According to r2SCAN+rVV10 with HSE06 band edges, a C dopant on an As site in K3Al2As3 (P21/m) (2e (0.31, 0.25, 0.47), under optimal growth conditions for forming this defect) (remark: further charges may be stable) has a formation energy (E_F = E_g/2) of 0.93 eV.
At the r2SCAN with HSE06 band edges level, Cr on Te's site in BaGeTeO6 (P312) shows a zero-phonon line energy E_ZPL for capture of an electron by the defect with charge 0 of 2.57 eV, a lattice relaxation energy for electron capture by the 0 charge state of 0.87 eV, an avg. phonon energy (e⁻ capture at q = 0) of 71 meV, a HR factor S, lower limit (e⁻ capture, charge state 0) of 12.2, a classical electron capture barrier ΔE_b (initial charge 0) of 0.84 eV and an emission peak energy for radiative electron capture in charge state 0 of 1.70 eV.
At the r2SCAN meta-GGA level, a NaPr2OsO6(11-3) slab (P21/c) (O-terminated, with 2 O beneath) (remark: 4f levels left out) shows an energy of occupied surface states above the valence band maximum of 0.58 eV, a depth of empty surface states below the conduction band minimum of 0.16 eV and an azimuthally averaged tensile surface stress of 0.3 N/m.
At the r2SCAN meta-GGA level, an Ag2ZnSiO4(10-1) slab (Pc) (O-terminated, with Ag2ZnSi beneath, from the bulk band edges) shows an E_vac − E_CBM of 5.3 eV.
At the r2SCAN+rVV10 with HSE06 band edges level, a Ta dopant on a Th site in SrThBr6 (Pmma) shows a (+/0) charge transition level above the VBM of 1.52 eV, a (+/0) charge transition level below the CBM of 2.29 eV, a (0/-) charge transition level above the VBM of 2.55 eV and a (0/-) charge transition level below the CBM of 1.26 eV.
At the r2SCAN with HSE06 band edges level, a P dopant on a Si site in wurtzite-stannite Cu2CdSiSe4 shows a ZPL (h⁺ capture at q = 0) of 1.04 eV, a reorganization energy for hole capture by the q = 0 defect of 0.22 eV, a mean phonon energy E_ph for capture of a hole by the 0 charge state of 18 meV, a lower bound on the HR factor for hole capture at charge 0 of 12.1, a classical nonradiative hole-trapping barrier (defect charge 0 before capture) of 0.74 eV and a luminescence band maximum for radiative capture of a hole by the defect with charge 0 of 0.81 eV.
According to r2SCAN+rVV10, the (110) surface of Ba3GaSb3 (Pnma) (ending in Ba over Sb, Ba (out of BaSb), Sb (out of BaSb), Ga, Ba, Sb, Ba, Sb, Ba, Sb and Ga, from the bulk band edges) has a valence band maximum below the vacuum level of 3.2 eV.
According to r2SCAN with HSE06 band edges, Zr on La's site in KNaLaNbO5 (P4/nmm) (remark: further charges may be stable) has an unpaired-electron count n_unp at a net charge of +1 of 0.00, an unpaired-electron count n_unp at a net charge of 0 of 1 and an unpaired-electron count n_unp at a net charge of -1 of 0.00.
At the HSE06 hybrid DFT level, a N dopant on an O site in smirnite (Bi2O2(TeO3)) (8d site (0.43, 0.14, 0.21)) shows a (+/-) charge transition level above the VBM of 1.20 eV and a (+/-) charge transition level below the CBM of 1.94 eV.
According to HSE06 hybrid DFT, a statistically disordered mixed crystal of YLuO3 (Ia-3) has a calculated E_g (with SOC) of 5.31 eV, a calculated smallest direct band-gap energy E_g,dir of 5.51 eV, a calculated band-gap bowing of 0.18 eV and an optical bowing coefficient including spin–orbit interaction of 0.47 eV.
According to r2SCAN meta-GGA, the (110) surface of stannite CuZn2InS4 (I-42m) (ending in CuInS2 over S, from the bulk band edges) has an E_vac − E_CBM of 4.2 eV.
At the r2SCAN meta-GGA level, the (001) surface of MgPdSi (P21/c) (ending in Pd over Pd) shows a WF of 4.4 eV.
At the r2SCAN meta-GGA level, interstitial F next to interstitial H in wurtzite GaN (P63mc) (remark: F_i–H_i can rearrange into a lower defect) shows a (+/0) charge transition level above the VBM of -0.41 eV.
At the r2SCAN+rVV10 level, an AgAl5Se8(100) slab (P-42m) (terminated by half a plane of AgAl2, with 2 Se beneath) shows a γ_surf of 0.5 J/m^2.
At the r2SCAN meta-GGA level, a NpSi(001) slab (Cmcm) (Si-terminated, with 2 Np beneath) shows a Δz of surface Si (positive away from the slab center) of -0.10 Å.
At the HSE06 hybrid DFT level, a pair made of a Mg dopant on a Hf site and a Ta dopant on a Hf site in monoclinic HfO2 (P21/c) shows a pairing energy (Fermi energy at mid-gap, isolated defects minus complex) of 0.60 eV, a pairing energy (Fermi energy at the conduction band edge, isolated defects minus complex) of -0.32 eV and a pairing energy (neutral pair from neutral constituents, isolated defects minus complex) of 3.35 eV.